formula & space group & case & functional & remark & result \\
\hline
Hf5Sn4 & P63/mcm & Bi substituting for Sn (8-fold site), 1 in 16 & OFR2 & doubtful: it includes the strain energy of another functional's geometry & substitution energy 0.64 eV \\
SrAu3Sn3 (001) & No. 59 & 9.5 Å thick & HSEsol & doubtful: it includes the strain energy of another functional's geometry & surface energy 0.62 J/m2 \\
Sc4PtCu2Al & No. 166 & point defect Ni_Cu, sublattice concentration 1/8 & DFT (r2SCAN) & - & lattice constant a 4.631 Å; lattice constant c 22.92 Å; mean distance from the doped site to its 14 nearest neighbours 3.029 Å; change in volume per atom -0.430 % \\
TiNb2Ge6 & C222 & neutral Nb vacancy, 36-atom cell & DFT (LDA) & - & density of states within about 0.4 eV of the Fermi level 0.379 states/eV per atom \\
Y5PtTe4 (110) & No. 139 & 6.0 Å thick & DFT-PBEsol & - & density of states within about 0.2 eV of the Fermi level 0.841 states/eV per atom \\
CaMgS2 & - & (001) thin film, thickness: approx. 8 Å, indexing: ordered cell, substitution: Cu for outermost Mg & DFT-PBEsol & - & calculated band gap 0.00 eV \\
Sc2SnN & - & (11-20) film, about 10 Å thick (on the ordered crystal's own axes), with Y for the outermost Sc & vdW-DF3-opt2 & - & work function 3.13 eV \\
GaB5P6 & No. 8 & neutral point defect B_P (site 3 of 6), 24-atom supercell & DFT (r2SCAN) & - & mean outward shift of the defect site's first shell of neighbours -0.142 Å; largest shift of a host atom 0.176 Å \\